hybrid DFT (HSE06) gives AlB2-type ScB2 [P6/mmm] a density of states within about 0.4 eV of the Fermi level of 0.223 states/eV per atom.
r²SCAN+SOC predicts that Au2Ni4Si7 [C2/m] has a density of states within about 0.4 eV of the Fermi level of 0.176 states/eV per atom.
TASK predicts that a neutral W vacancy (next to 4 S and 2 Se) in NbW4S8Se2 [Cm] (30-atom cell) has a density of states within about 0.4 eV of the Fermi level of 0.280 states/eV per atom.
r²SCAN+SOC gives Ti6NbBi [Amm2] a density of states within about 0.4 eV of the Fermi level of 1.126 states/eV per atom.
MS-PBEl predicts that FeCuGe4 [Fmmm] has a density of states within about 0.4 eV of the Fermi level of 0.373 states/eV per atom.
hybrid DFT (HSE06) predicts that B2CRh2Y [Fmmm] has a density of states within about 0.4 eV of the Fermi level of 0.230 states/eV per atom.
N12 predicts that the neutral carbon vacancy (next to 3 Ta and 3 Ti) in C6Ta3Ti2W [P-1] (24-atom simulation cell) has a density of states within about 0.4 eV of the Fermi level of 0.350 states/eV per atom.
hybrid DFT (HSE06) gives the neutral selenium vacancy (next to 1 Ca, 3 Sc and 2 Y) in CaSc2Se4Y [P2/m] (32-atom simulation cell) a density of states within about 0.4 eV of the Fermi level of 0.419 states/eV per atom.